Simulation summary

wurtzite AlN co-doped with Mg (16.7% of cation sites) and Hf (16.7% of cation sites), (0001) growth plane, 0% biaxial strain, disorder represented by a single quasi-random Al32Mg8Hf8N48 supercell; LDA (remark: not checked against measurements); low-frequency dielectric constant for E ⊥ c, clamped cell: 9.29; ε_zz (static, z ∥ c) at constant strain: 12.61
Al(CH2CHCH2)(C2H5) adsorbed on Al/Ir-terminated IrAl(110); r²SCAN+rVV10//rev-vdW-DF2 (remark: the same calculation in rev-vdW-DF2 missed its lab check); formation energy (reference species: Al(s), CH4(g), H2(g)): 2.02 eV
gas-phase reaction SiMe3(O2CH) → SiHMe3 + CO2; transition-state theory on PBE0-D3(BJ) (remark: not checked against measurements); decadic logarithm of k∞ in s⁻¹ at a temperature of 200 °C: -11.5; decadic logarithm of k∞ in s⁻¹ at a temperature of 300 °C: -7.2; decadic logarithm of k∞ in s⁻¹ at a temperature of 400 °C: -4.2
initially bare NiAl(110), after adsorbing 8.7 Cl per nm², removal of one surface atom as Ni(g), 0.92 nm² cell; rev-vdW-DF2//r²SCAN+rVV10 (remark: not checked against measurements; an upper bound); minimum removal energy over the sites sampled, any ligands coming from the surface: 5.33 eV
layer-ordered wurtzite AlN with all dopants in every second basal plane (Mg on 12.5% and Hf on 12.5% of all cation sites), no external stress, supercell composition Al36Mg6Hf6N48; r²SCAN (remark: the same calculation in r2SCAN+rVV10 missed its lab check); ε_∞ perpendicular to c: 4.65; out-of-plane optical dielectric constant (parallel to c): 4.82
amorphous 2:2:1 indium-gallium-zinc oxide, Ga atom (bonded to 5 O; 2.67 Å from the defect) at interstitial H (charge -1; as a hydroxyl; nearest metals Ga at 2.7 Å, Zn at 2.7 Å, In at 2.9 Å, In at 2.9 Å and In at 3.1 Å); HSE06 on r²SCAN geometries (remark: such values missed their lab check; a learned potential made the glass; metals trap two of the electrons, and in HSE06 such forms are almost never as stable as charge +1); quadrupole interaction constant C_Q of the ⁷¹Ga nucleus: 14.8 MHz
the gas-phase dissociative ionization e⁻ + GaClBr → GaCl⁺ + Br + 2 e⁻; ωB97M-V//ωB97X-D3(BJ) (remark: not checked against measurements); thermochemical threshold E_th(0 K): 11.29 eV
F-covered monoclinic HfO2(-111), 18.3 F atoms/nm², ligand transfer F* + HCl → Cl* + HF, which hands Cl to a top Hf atom (originally bonded to 5 F and 3 O), 1.31 nm² supercell; rev-vdW-DF2//r²SCAN+rVV10 (remark: r2SCAN+rVV10 missed its lab check on barriers; no saddle was found; the ligand ends on another atom; the starting site has a lower form; the surface is metastable, as it has a lower form); energy barrier from the adsorbed state: 0.73 eV
GeSi3 [P-4m2], substitutional Gd on the Ge site, alloy with ordered site occupancies; r²SCAN (remark: may be far off, from a poor partition); net atomic charge of Gd from Bader analysis, defect charge state +1: 1.46 e; net atomic charge of Gd from Bader analysis, defect charge state -1: 1.53 e
amorphous SiOₓ with x = 1.75 (modelled as Si40O70), reaction Si-Si + HF → Si-F + H-Si of one molecule with one Si-Si bond, at one 2.32 Å bond picked as typical, with the attacked Si bonded to 3 O and 1 Si, and the leaving Si to 2 O and 2 Si at angles of 106°, 106° and 117° to the bond, before the molecule comes; r²SCAN+rVV10 (remark: the glass is a bond-switching model); Bader charge on the attacked Si atom: 2.26 e; Bader charge on the leaving Si atom: 1.89 e
gaseous V(NMe2)4; ωB97M-V//PBE0-D3(BJ); ground-state 2S+1: 2
gaseous InMe(OEt), name: ethoxo(methyl)indium; ωB97M-V//ωB97X-D3(BJ); In 5s AO contribution to the ionized MO (vertical ionization): 32 %; In 5p AO contribution to the ionized MO (vertical ionization): 26 %; C 2p AO contribution to the ionized MO (vertical ionization): 18 %; O 2p AO contribution to the ionized MO (vertical ionization): 12 %; proportion of the orbital losing an electron on vertical ionization that is not described by the free atoms' occupied shells: 7 %; r.m.s. radius of the orbital that loses an electron on vertical ionisation: 2.0 Å